DFT results

Formula; Symmetry; System; Method; Computed band gap [eV]
Ga7PAs4Sb2; R3m; on the lattice of In7PAs4Sb2; HSE06; 0.0
Co4IrZr; F-43m; uniaxial [001] strain of +1.5%, laterally clamped; HISS; 0.0
Zr2MoGe2; P4/mbm; +3% biaxial strain in the (100) plane; PBEsol+DMFT; 0.0
Sc2InS; R3m; +2.25% shear strain between [0001] and [1-100]; r2SCAN; 0.0
LaAlWO6; P312; -; HSE06; 4.6
GeSiO4; Fdd2; +3% [001] uniaxial strain; r2SCAN; 5.0
Ac2SeTeF2; P-3m1; -; HSE06; 2.3
Cs3H2F; Fmmm; -; M06-SX; 3.6
Al2Ru2Pr2C; C2/m; -; HSE03; 0.0
Ta8Pb; I4/mmm; -; OFR2; 0.0
TiHf2S6; C2/m; using the Hf2TiSe6 cell parameters; r2SCAN+D3(BJ); 0.9
Sr3Mg2Ag2Bi4; P-3m1; +2.4% biaxial strain in the (0001) plane, other dimensions held; r2SCAN; 0.0